DFT results

Ti3VCrMnC [F-43m]; r²SCAN; largest site-resolved magnetic moment: 3.03 μB; magnetic polarization J: 0.30 T; abs((N_↑ − N_↓)/(N_↑ + N_↓)) at E_F: 9 %
NaCoTaS3 [P3m1]; r²SCAN; ρ_calc: 5.62 g/cm^3; ΔE vs. competing phases: 57 meV atom⁻¹; cohesive energy of the solid: 4.82 eV/atom
triclinic Ba2NiAlN3 [P-1, #2]; r²SCAN; average volume per atom: 20.0 Å³ per atom
MnTc3O8 [C222]; r²SCAN; formation energy per atom: -1.62 eV/atom
triclinic CaPbSb2O8 [P-1, #2]; r²SCAN; average volume per atom: 12.8 Å³ per atom
triclinic Bi4O2(SO4)S3 [P-1, #2]; r2SCAN+rVV10; average volume per atom: 17.6 Å³ per atom
rhombohedral LaCoO3 [R-3c, #167]; r2SCAN+U; magnetization M: 0.00 μB per atom; vs lab value: LaCoO3 (perovskite, pseudocubic): saturation moment per atom = 0.7 μB (10 K, per Co, at 25 kOe in plane; epitaxial film, tensile-strained on SrTiO3/Si(100), SQUID magnetometry)
orthorhombic Sr2Co2ScN3 [Pmc2_1, #26]; r²SCAN; largest site-resolved magnetic moment: 1.39 μB; magnetic polarization J: 0.00 T; energy gain of the FM state over the most stable alternative spin configuration: -341 meV per magnetic atom
BiPtAlSe4 [Cm]; r2SCAN+rVV10; average volume per atom: 25.1 Å³ per atom
monoclinic Cu2RhO2F [P2/m, #10]; r²SCAN; ρ_calc: 6.31 g/cm^3; ΔE vs. competing phases: 64 meV atom⁻¹; cohesive energy of the solid: 4.23 eV/atom
tetragonal MnVN [P4/nmm, #129], double counting: following, bands: pbesol, kelvin: 600; PBEsol+DMFT at 600 K; magnetic-ion character at the poorer band edge in DMFT, set to 0 if gapless or if a wide band determines the gap: 0.00 %
Ba4Mo2TcO12 [P63mc]; r2SCAN+U; average volume per atom: 14.1 Å³ per atom